DFT results

## OH-terminated amorphous SiO2 (4.1 OH nm⁻²), reaction [C2H3O2]* + Mo(NMe2)4 → NMe2* + [C2H3O2]Mo(NMe2)3 (Mo(NMe2)4 = tetrakis(dimethylamido)molybdenum) at a full inhibitor layer of acetic acid (bound by AcOH + OH* → C2H3O2* + H2O; 3.4 per nm²), less one molecule per cell,, 1.45 nm² cell, gas at 10 Pa
transition-state theory on HSE06-D3(BJ)//r2SCAN+rVV10 results
remark: not checked against measurements; from a constrained structure, not a true saddle; one patch of a glass that a learned potential made; the slab has a lower form; with estimated vibrations
log10 of the net rate per site in s⁻¹, ignoring competing reactions (150 °C): -8.4
log10 of the net rate per site in s⁻¹, ignoring competing reactions (250 °C): -7.7
log10 of the net rate per site in s⁻¹, ignoring competing reactions (350 °C): -7.3

## clean (110) surface of tungsten, reaction [C4H11O3Si]* + Mo(CO)6 → [C4H11O3Si]Mo(CO)5* + CO at a full inhibitor layer of butyltrihydroxysilane (bound by Si(nBu)(OH)3 → SiC4H11O3* + ½ H2; 5.4 per nm²), 1.48 nm² cell, gas at 10 Pa
transition-state theory on rev-vdW-DF2//r2SCAN+rVV10 results
remark: not checked against measurements; from a constrained structure, not a true saddle; the final products' energy is unknown; with estimated vibrations
log10 of the net rate per site in s⁻¹, ignoring competing reactions (150 °C): -53.1
log10 of the net rate per site in s⁻¹, ignoring competing reactions (250 °C): -43.5
log10 of the net rate per site in s⁻¹, ignoring competing reactions (350 °C): -36.9

## OH-terminated amorphous HfO2 (6.7 OH nm⁻²), reaction O-H* + Ru(EtCp)(NC4H4) → O-Ru(NC4H4)* + EtCpH (Ru(EtCp)(NC4H4) = (ethylcyclopentadienyl)(pyrrolyl)ruthenium), 1.19 nm² cell, gas at 10 Pa
transition-state theory on ωB97M-V//r2SCAN+rVV10 results
remark: r2SCAN+rVV10 missed its lab check on sticking probabilities; one patch of a glass that a learned potential made; with estimated vibrations
log10 of the net rate per site in s⁻¹, ignoring competing reactions (150 °C): -21.3
log10 of the net rate per site in s⁻¹, ignoring competing reactions (250 °C): -14.9
log10 of the net rate per site in s⁻¹, ignoring competing reactions (350 °C): -10.5
log10 of the net rate per site in s⁻¹, ignoring competing reactions (450 °C): -8.6

## amorphous Ta2O5 with 4.7 OH per nm², carrying the product of Mo(CO)6 → Mo(CO)5* + CO, reaction Mo(CO)5* + H2 → Mo(CO)5(H2) (which leaves the surface), 1.27 nm² cell, gas at 10 Pa
transition-state theory on ωB97M-V//r2SCAN+rVV10 results
remark: not checked against measurements; one patch of a glass that a learned potential made; the slab has a lower form
log10 of the net rate per site in s⁻¹, ignoring competing reactions (150 °C): -2.2
log10 of the net rate per site in s⁻¹, ignoring competing reactions (250 °C): -0.8
log10 of the net rate per site in s⁻¹, ignoring competing reactions (350 °C): 0.2
log10 of the net rate per site in s⁻¹, ignoring competing reactions (450 °C): 0.9

## bare Ru(0001), reaction HfCp2Cl2 → Hf(C5H5)2Cl* + Cl* (HfCp2Cl2 = dichlorobis(cyclopentadienyl)hafnium) at a full inhibitor layer of bis(dimethylamino)dimethylsilane (bound by SiMe2(NMe2)2 → SiC6H17N2* + ½ H2; 1.9 per nm²), less one molecule per cell,, 1.57 nm² cell, gas at 10 Pa
transition-state theory on r2SCAN+rVV10 results
remark: not checked against measurements; from a constrained structure, not a true saddle; the product can fall back, so it assumes a further step that takes 1 s; with estimated vibrations
log10 of the net rate per site in s⁻¹, ignoring competing reactions (150 °C): -0.3
log10 of the net rate per site in s⁻¹, ignoring competing reactions (250 °C): -2.7
log10 of the net rate per site in s⁻¹, ignoring competing reactions (350 °C): -4.6

## OH-terminated amorphous Al2O3 (7.2 OH nm⁻²), reaction O-H* + Mo(NtBu)2(NMe2)2 → O-Mo(NtBu)2(NMe2)* + HNMe2 (Mo(NtBu)2(NMe2)2 = bis(tert-butylimido)bis(dimethylamido)molybdenum) at a full inhibitor layer of butylphosphonic acid (bound by BuPO3H2 + OH* → PC4H10O3* + H2O; 5.4 per nm²), less one molecule per cell,, 1.11 nm² cell, gas at 10 Pa
transition-state theory on optB88-vdW//r2SCAN+rVV10 results
remark: not checked against measurements; crowded by its periodic images; from a constrained structure, not a true saddle; one patch of a glass that a learned potential made; the final products' energy is unknown; the reference layer relaxed to a lower form; the slab has a lower form; with estimated vibrations
log10 of the net rate per site in s⁻¹, ignoring competing reactions (150 °C): -98.4
log10 of the net rate per site in s⁻¹, ignoring competing reactions (250 °C): -80.7
log10 of the net rate per site in s⁻¹, ignoring competing reactions (350 °C): -68.7

## bare TiN(100), reaction SiMe(NMe2)3 → C7H20N3Si* + H* (by C-H scission, on the surface's metal atoms; SiMe(NMe2)3 = tris(dimethylamino)(methyl)silane), 1.16 nm² cell, gas at 10 Pa
transition-state theory on optB88-vdW//r2SCAN+rVV10 results
remark: r2SCAN+rVV10 missed its lab check on sticking probabilities; assumes that the H is carried off
log10 of the net rate per site in s⁻¹, ignoring competing reactions (150 °C): -8.8
log10 of the net rate per site in s⁻¹, ignoring competing reactions (250 °C): -8.0
log10 of the net rate per site in s⁻¹, ignoring competing reactions (350 °C): -7.4
log10 of the net rate per site in s⁻¹, ignoring competing reactions (450 °C): -7.0

## OH-terminated amorphous TiO2 (4.1 OH nm⁻²), reaction O-[C5H13O2Si]* + MoCl5 → O-MoCl4* + [C5H13O2Si]Cl at a full inhibitor layer of trimethoxy(propyl)silane (bound by Si(nPr)(OMe)3 + H* → SiC5H13O2* + CH4O; 2.0 per nm²), 1.46 nm² cell, gas at 10 Pa
transition-state theory on optB88-vdW//r2SCAN+rVV10 results
remark: not checked against measurements; an unconfirmed saddle; one patch of a glass that a learned potential made; with estimated vibrations
log10 of the net rate per site in s⁻¹, ignoring competing reactions (250 °C): -7.9
log10 of the net rate per site in s⁻¹, ignoring competing reactions (400 °C): -6.5
log10 of the net rate per site in s⁻¹, ignoring competing reactions (550 °C): -5.6

## amorphous Si3N4 with 4.3 NH2 and 4.3 NH per nm², reaction Ru(tmm)(CO)3 → Ru(tmm)(CO)2* + CO (Ru(tmm)(CO)3 = tricarbonyl(trimethylenemethane)ruthenium) at a full inhibitor layer of CF3COOH (bound by CF3COOH + NH2* → C2O2F3* + NH3; 3.4 per nm²), 1.16 nm² cell, gas at 10 Pa
transition-state theory on ωB97M-V//r2SCAN+rVV10 results
remark: not checked against measurements; its edge-sharing tetrahedra may be unusually reactive; one patch of a glass that a learned potential made; the slab has a lower form; with estimated vibrations
log10 of the net rate per site in s⁻¹, ignoring competing reactions (150 °C): -17.3
log10 of the net rate per site in s⁻¹, ignoring competing reactions (250 °C): -14.0
log10 of the net rate per site in s⁻¹, ignoring competing reactions (350 °C): -11.8

## wurtzite CoO(0001) with 5.7 bridging OH per nm² (a model of cobalt's native oxide), reaction Ru(tmm)(CO)3 → Ru(tmm)(CO)2* + CO (Ru(tmm)(CO)3 = tricarbonyl(trimethylenemethane)ruthenium), 1.40 nm² cell, gas at 10 Pa
transition-state theory on r2SCAN+rVV10 results
remark: this method missed its lab check on sticking probabilities; a lower path may exist
log10 of the net rate per site in s⁻¹, ignoring competing reactions (150 °C): -9.4
log10 of the net rate per site in s⁻¹, ignoring competing reactions (250 °C): -7.8
log10 of the net rate per site in s⁻¹, ignoring competing reactions (350 °C): -6.6
log10 of the net rate per site in s⁻¹, ignoring competing reactions (450 °C): -5.7

## Cl/Si(100)-(2×1) at one Cl per dimer atom, reaction SiH3Me → SiH2Me* + H* (opening one of the surface's Si-Si bonds; SiH3Me = methylsilane), 1.18 nm² cell, gas at 10 Pa
transition-state theory on r2SCAN+rVV10 results
remark: this method missed its lab check on sticking probabilities; a higher saddle may lie on the way; the product can fall back, so it assumes a further step that takes 1 s; with estimated vibrations
log10 of the net rate per site in s⁻¹, ignoring competing reactions (150 °C): -23.4
log10 of the net rate per site in s⁻¹, ignoring competing reactions (250 °C): -20.2
log10 of the net rate per site in s⁻¹, ignoring competing reactions (350 °C): -19.0
log10 of the net rate per site in s⁻¹, ignoring competing reactions (450 °C): -18.1

## clean (0001) surface of cobalt, reaction HfCl4 → HfCl3* + Cl* at a full inhibitor layer of butanethiol (bound by BuSH → C4H9S* + ½ H2; 6.1 per nm²), less one molecule per cell,, 1.47 nm² cell, gas at 10 Pa
transition-state theory on optB88-vdW//r2SCAN+rVV10 results
remark: not checked against measurements; from a constrained structure, not a true saddle; the product can fall back, so it assumes a further step that takes 1 s; the top may be a constrained point on the way into the layer; with estimated vibrations
log10 of the net rate per site in s⁻¹, ignoring competing reactions (150 °C): -10.0
log10 of the net rate per site in s⁻¹, ignoring competing reactions (250 °C): -10.5
log10 of the net rate per site in s⁻¹, ignoring competing reactions (350 °C): -10.8

## clean (111) surface of copper, reaction IiPr → C9H15N2* + H* (by C-H scission; IiPr = 1,3-diisopropylimidazol-2-ylidene), 1.48 nm² cell, gas at 10 Pa
transition-state theory on optB88-vdW//r2SCAN+rVV10 results
remark: r2SCAN+rVV10 missed its lab check on sticking probabilities; assumes that the H is carried off
log10 of the net rate per site in s⁻¹, ignoring competing reactions (150 °C): -4.2
log10 of the net rate per site in s⁻¹, ignoring competing reactions (250 °C): -1.0
log10 of the net rate per site in s⁻¹, ignoring competing reactions (350 °C): 1.2
log10 of the net rate per site in s⁻¹, ignoring competing reactions (450 °C): 2.6

## Cu2O(100) surface bearing 5.6 bridging OH groups per nm², representing the native oxide of copper, reaction Hf(NMe2)4 → Hf(NMe2)3* + NMe2* (Hf(NMe2)4 = tetrakis(dimethylamido)hafnium) at a full inhibitor layer of acetic acid (bound by AcOH + OH* → C2H3O2* + H2O; 5.6 per nm²), 1.43 nm² cell, gas at 10 Pa
transition-state theory on r2SCAN+rVV10 results
remark: not checked against measurements; a surface atom is drawn up, over an unknown barrier; from a constrained structure, not a true saddle; in the adsorbed product the ligand only bridges to the surface; its electronic state is in doubt; the product can fall back, so it assumes a further step that takes 1 s; with estimated vibrations
log10 of the net rate per site in s⁻¹, ignoring competing reactions (150 °C): -29.1
log10 of the net rate per site in s⁻¹, ignoring competing reactions (250 °C): -27.2
log10 of the net rate per site in s⁻¹, ignoring competing reactions (350 °C): -26.0

## clean (110) surface of molybdenum, reaction [C4H10O3P]* + Ru(tmm)(CO)3 → [C4H10O3P]Ru(tmm)(CO)2* + CO (Ru(tmm)(CO)3 = tricarbonyl(trimethylenemethane)ruthenium) at a full inhibitor layer of butylphosphonic acid (bound by BuPO3H2 → PC4H10O3* + ½ H2; 5.9 per nm²), 1.54 nm² cell, gas at 10 Pa
transition-state theory on optB88-vdW//r2SCAN+rVV10 results
remark: not checked against measurements; from a constrained structure, not a true saddle; the final products' energy is unknown; with estimated vibrations
log10 of the net rate per site in s⁻¹, ignoring competing reactions (150 °C): -84.7
log10 of the net rate per site in s⁻¹, ignoring competing reactions (250 °C): -69.1
log10 of the net rate per site in s⁻¹, ignoring competing reactions (350 °C): -58.4

## dimerized (100) face of Si0.5Ge0.5 (2×1 reconstruction, every dimer atom singly H-terminated), reaction Si2H6 → SiH2(SiH3)* + H* (opening one of the surface's Si-Ge bonds), 1.22 nm² cell, gas at 10 Pa
transition-state theory on HSE06-D3(BJ)//r2SCAN+rVV10 results
remark: r2SCAN+rVV10 missed its lab check on sticking probabilities; one random arrangement of the alloy; with estimated vibrations
log10 of the net rate per site in s⁻¹, ignoring competing reactions (150 °C): -17.5
log10 of the net rate per site in s⁻¹, ignoring competing reactions (250 °C): -13.9
log10 of the net rate per site in s⁻¹, ignoring competing reactions (350 °C): -11.4
log10 of the net rate per site in s⁻¹, ignoring competing reactions (450 °C): -9.6